DFT results

Crystal & Case & Method & Remark & Result \\
\hline
bare Mo(110) & surface Mo atom (bonded to 10 Mo, and to 2 C of the adsorbate; 0.1 Å above the adsorbate-free surface's top heavy atom; one of 2 alike) beside intact adsorbed C2H2, coverage 0.89 per nm² & r²SCAN ΔSCF on r²SCAN+rVV10 geometries & - & Mo 3d5/2 BE (vs. EF, one-point calibration to experiment) 227.87 eV; ΔEB(Mo 3d5/2) relative to the substrate line -0.02 eV; Mo 3d5/2 XPS shift due to initial-state effects, measured from the substrate's own peak 0.12 eV; final-state term of ΔEB(Mo 3d5/2) relative to the substrate peak -0.14 eV \\
clean Rh(111) surface & Mo atom (in Cl3MoO; bonded to O and 3 Cl, and to 3 Rh of the surface) of the adsorbed product of the step MoOCl4 → MoOCl3* + Cl*, at a coverage of 1.01/nm² & PBEsol ΔSCF on r²SCAN+rVV10 geometries & its lab check passed, but had no case like this; its calibration, in a metal, may not carry over; the product may have lower forms; less sure for a transition metal in a compound & Mo 3d5/2 BE (vs. EF, one-point calibration to experiment) 229.16 eV \\
clean Ir(111) surface & Mo atom (in Cl2MoO; bonded to O and 2 Cl, and to 2 Ir of the surface) of the adsorbed product of the step MoO2Cl2 → MoOCl2* + O*, at a coverage of 0.98/nm² & r²SCAN ΔSCF on r²SCAN+rVV10 geometries & its lab check passed, but had no case like this; its calibration, in a metal, may not carry over; the product may have lower forms; less sure for a transition metal in a compound & Mo 3d5/2 BE (vs. EF, one-point calibration to experiment) 229.36 eV \\
bare C54-TiSi2(001) & Mo atom (in C6MoO5; bonded to 6 C) of reacted Mo(CO)6 (split into C6MoO5 (on Si and Ti) and O (on Si and Ti)), coverage 0.64 per nm² & r²SCAN ΔSCF on r²SCAN+rVV10 geometries & its lab check passed, but had no case like this; the thin slab distorts; the surface is metastable, as it has a lower form; its calibration, in a metal, may not carry over; other products may be lower; less sure for a transition metal in a compound & Mo 3d5/2 BE (vs. EF, one-point calibration to experiment) 228.27 eV \\